Computed values

B2GP-PLYP-D3(BJ)//ωB97X-D3(BJ) predicts that the dissociative attachment of a free electron to OsOCl3 (gas phase, products OsCl3⁻ and O) (remark: not checked against measurements) has a reaction threshold energy from thermochemistry at 0 K of 2.53 eV. CCSD(T)//ωB97X-D3(BJ) gives the BF + Br⁺ + 2e⁻ channel in the electron ionization of gas-phase BFBr (remark: not checked against measurements) a reaction threshold energy from thermochemistry at 0 K of 13.59 eV. B2GP-PLYP-D3(BJ)//ωB97X-D3(BJ) predicts that the gas-phase dissociative electron attachment e⁻ + SnMe2(CF3) → SnMe(CF3)⁻ + CH3 (remark: not checked against measurements) has a reaction threshold energy from thermochemistry at 0 K of 0.06 eV. PBE0-D3(BJ)//ωB97X-D3(BJ) gives the gas-phase dissociative ionization e⁻ + WCl5(OMe2) → WCl5⁺ + Me2O + 2 e⁻ (remark: not checked against measurements) a reaction threshold energy from thermochemistry at 0 K of 9.31 eV. B2GP-PLYP-D3(BJ)//ωB97X-D3(BJ) gives the gas-phase ion-pair formation e⁻ + InCl2(NMe2) → InCl(NMe2)⁺ (as loosely held pieces) + Cl⁻ + e⁻ (remark: not checked against measurements) a reaction threshold energy from thermochemistry at 0 K of 5.41 eV. CCSD(T)//ωB97X-D3(BJ) gives the reaction Mo(OH)3(g) + e⁻ → Mo(OH)2(g) + OH⁺(g) + 2e⁻ (remark: not checked against measurements) a reaction threshold energy from thermochemistry at 0 K of 17.38 eV. ωB97M-V//ωB97X-D3(BJ) gives the gas-phase dissociative electron attachment e⁻ + Si(vinyl)2 → Si(vinyl)⁻ + C2H3 (remark: not checked against measurements) a reaction threshold energy from thermochemistry at 0 K of 2.70 eV. B2GP-PLYP-D3(BJ)//ωB97X-D3(BJ) gives the dissociative attachment of a free electron to SiHFBr (gas phase, products SiHF⁻ and Br) (remark: not checked against measurements) a reaction threshold energy from thermochemistry at 0 K of 2.03 eV. ωB97M-V//ωB97X-D3(BJ) predicts that the YCl(NCO) + Cl⁺ + 2e⁻ channel in the electron ionization of gas-phase YCl2(NCO) (remark: not checked against measurements) has a reaction threshold energy from thermochemistry at 0 K of 18.34 eV. PBE0-D3(BJ)//ωB97X-D3(BJ) predicts that the dissociative attachment of a free electron to WO2F (gas phase, products WO2⁻ and F) (remark: not checked against measurements) has a reaction threshold energy from thermochemistry at 0 K of 4.10 eV. B2GP-PLYP-D3(BJ)//ωB97X-D3(BJ) gives the gas-phase dissociative electron attachment e⁻ + SiH(NEt2)2 → SiH(NEt2) + NEt2⁻ (remark: not checked against measurements) a reaction threshold energy from thermochemistry at 0 K of 1.54 eV. ωB97M-V//ωB97X-D3(BJ) predicts that the F⁻ + Hf channel in DEA to gaseous HfF (remark: not checked against measurements; an atom's spin-orbit lowering may be too small) has a reaction threshold energy from thermochemistry at 0 K of 3.53 eV. PBE0-D3(BJ)//ωB97X-D3(BJ) gives the gas-phase dissociative electron attachment e⁻ + Ru(allyl)I(CO)3 → Ru(allyl)I(CO)2⁻ + CO (remark: not checked against measurements) a reaction threshold energy from thermochemistry at 0 K of -0.56 eV. ωB97M-V//ωB97X-D3(BJ) predicts that the Ge(NH2)3 + Cl⁺ + 2e⁻ channel in the electron ionization of gas-phase GeCl(NH2)3 (remark: not checked against measurements) has a reaction threshold energy from thermochemistry at 0 K of 17.26 eV. B2GP-PLYP-D3(BJ)//ωB97X-D3(BJ) predicts that the gas-phase dissociative ionization e⁻ + AlCl2(OSiMe3) → AlCl(OSiMe3) + Cl⁺ + 2 e⁻ (remark: not checked against measurements) has a reaction threshold energy from thermochemistry at 0 K of 17.86 eV. PBE0-D3(BJ)//ωB97X-D3(BJ) predicts that the gas-phase dissociative ionization e⁻ + nBuNH2 → CH3CH2CH2CHNH2⁺ + H + 2 e⁻ (parent molecule: butylamine) has a reaction threshold energy from thermochemistry at 0 K of 9.25 eV. ωB97M-V//ωB97X-D3(BJ) predicts that the gas-phase dissociative electron attachment e⁻ + WClBr3 → WBr3 + Cl⁻ (remark: not checked against measurements) has a reaction threshold energy from thermochemistry at 0 K of 0.26 eV. PBE0-D3(BJ)//ωB97X-D3(BJ) gives the InHCl + H⁺ + 2e⁻ channel in the electron ionization of gas-phase InH2Cl (remark: not checked against measurements) a reaction threshold energy from thermochemistry at 0 K of 16.43 eV. r2SCAN-D4//ωB97X-D3(BJ) gives the gas-phase ion-pair formation e⁻ + B(OiPr)3 → B(OiPr)2⁺ + OiPr⁻ + e⁻ (remark: not checked against measurements) a reaction threshold energy from thermochemistry at 0 K of 9.43 eV. B2GP-PLYP-D3(BJ)//ωB97X-D3(BJ) predicts that the gas-phase dissociative ionization e⁻ + PtHMe3 → PtHMe2⁺ + CH3 + 2 e⁻ (remark: not checked against measurements) has a reaction threshold energy from thermochemistry at 0 K of 8.66 eV. B2GP-PLYP-D3(BJ)//ωB97X-D3(BJ) gives the gas-phase dissociative electron attachment e⁻ + HfCl2(OEt) → HfCl2 + OEt⁻ (remark: not checked against measurements; spin-contaminated) a reaction threshold energy from thermochemistry at 0 K of 3.77 eV. PBE0-D3(BJ)//ωB97X-D3(BJ) gives the gas-phase ion-pair formation e⁻ + GaMe(OH)2 → GaMe(OH)⁺ + OH⁻ + e⁻ (remark: not checked against measurements) a reaction threshold energy from thermochemistry at 0 K of 9.47 eV. CCSD(T)//ωB97X-D3(BJ) gives the gas-phase dissociative ionization e⁻ + CF2ClBr → CF2Cl⁺ + Br + 2 e⁻ a reaction threshold energy from thermochemistry at 0 K of 11.25 eV. PBE0-D3(BJ)//ωB97X-D3(BJ) gives the gas-phase dissociative electron attachment e⁻ + Hnacnac → CH3NC(CH3)CHCCH3 + NHMe⁻ (parent molecule: N,N'-dimethyl-2,4-pentanediimine (enamine)) (remark: not checked against measurements) a reaction threshold energy from thermochemistry at 0 K of 4.12 eV. ωB97M-V//ωB97X-D3(BJ) predicts that the gas-phase dissociative electron attachment e⁻ + GeMe2(vinyl) → GeMe2⁻ + C2H3 (remark: not checked against measurements) has a reaction threshold energy from thermochemistry at 0 K of 1.93 eV. r2SCAN-D4//ωB97X-D3(BJ) gives the dissociative attachment of a free electron to HfF4(CO) (gas phase, products HfF3(CO)⁻ and F) (remark: not checked against measurements) a reaction threshold energy from thermochemistry at 0 K of 4.73 eV. B2GP-PLYP-D3(BJ)//ωB97X-D3(BJ) predicts that the reaction MoO2Cl(NH2)(g) + e⁻ → MoO2Cl(g) + NH2⁺(g) + 2e⁻ (remark: not checked against measurements) has a reaction threshold energy from thermochemistry at 0 K of 15.11 eV. r2SCAN-D4//ωB97X-D3(BJ) predicts that the gas-phase dissociative ionization e⁻ + BMe3(OH2) → BMe2(OH2)⁺ + CH3 + 2 e⁻ (remark: not checked against measurements) has a reaction threshold energy from thermochemistry at 0 K of 8.65 eV. r2SCAN-D4//ωB97X-D3(BJ) predicts that the GaFCl + Cl⁺ + 2e⁻ channel in the electron ionization of gas-phase GaFCl2 (remark: not checked against measurements) has a reaction threshold energy from thermochemistry at 0 K of 17.10 eV. CCSD(T)//ωB97X-D3(BJ) predicts that the gas-phase dissociative electron attachment e⁻ + GeH3(OiPr) → GeH3 + OiPr⁻ (remark: not checked against measurements) has a reaction threshold energy from thermochemistry at 0 K of 2.02 eV. r2SCAN-D4//ωB97X-D3(BJ) predicts that the gas-phase dissociative electron attachment e⁻ + AlF3(py) → AlF2(py)⁻ + F (py: pyridine) (remark: not checked against measurements; a ground state's spin is unsure) has a reaction threshold energy from thermochemistry at 0 K of 5.86 eV. ωB97M-V//ωB97X-D3(BJ) predicts that the gas-phase dissociative ionization e⁻ + Ir(hfac)(C2H4) → Ir(hfac) + C2H4⁺ + 2 e⁻ (hfac: hexafluoroacetylacetonato) (remark: not checked against measurements) has a reaction threshold energy from thermochemistry at 0 K of 12.70 eV.